1. Sr₄HfIr₂TaO₁₂ (11̄0) (P1̄): DFT-r2SCAN surface energy γ 1.40 J m⁻²
2. MnBrCl (001) (Pmmn): r²SCAN+rVV10 surface energy γ 0.11 J m⁻²
3. Ag5Ta4O12 (F-43m), (311) surface: DFT-r2SCAN (remark: perhaps lowered by a distortion) surface energy γ 0.75 J m⁻²
4. Sr₂Ga₂Ge₂O (0001) (P6₃/mmc): r²SCAN+rVV10 surface energy γ 0.66 J m⁻²
5. Y₃Ni₂RhSb₃ (001) (Imm2), treated as non-magnetic: DFT-PBEsol surface energy γ 1.27 J m⁻²
6. Ba₂SrFe₂TiO₈ (101) (P4/mmm): r²SCAN+U (remark: may be polar) surface energy γ 1.22 J m⁻²
7. SrY2PO2N3 (Fmm2), (101) surface: DFT-r2SCAN (remark: may be polar) surface energy γ 1.93 J m⁻²
8. Mo₂N₃ (112̄2) (P6₃/mcm): DFT-r2SCAN surface energy γ 1.72 J m⁻²
9. PbSb2O6-type strontium metaantimonate (112̄2) (P3̄1m): DFT-r2SCAN surface energy γ 1.08 J m⁻²
10. Cd5Se4S (P3m1), (10-11) surface: r²SCAN+rVV10 (remark: perhaps lowered by a distortion) surface energy γ 0.52 J m⁻²
11. Zn3Al6SiP4Se8 (I-4), (106) surface: DFT-r2SCAN (remark: may be polar) surface energy γ 0.74 J m⁻²
12. HfMo₇ (201̄) (C2/m): DFT-r2SCAN surface energy γ 3.07 J m⁻²
13. cadmium orthosilicate (011̄2) (R3̄): r²SCAN+rVV10 (remark: perhaps lowered by a distortion) surface energy γ 1.01 J m⁻²
14. Ga₅SbAs₄ (102) (P2₁): r²SCAN+rVV10 surface energy γ 0.70 J m⁻²
15. MnFe₇Co₃Al (001) (Pmm2): DFT-r2SCAN surface energy γ 1.42 J m⁻²
16. terbium phosphide (100) (Fm3̄m): DFT-r2SCAN surface energy γ 0.83 J m⁻²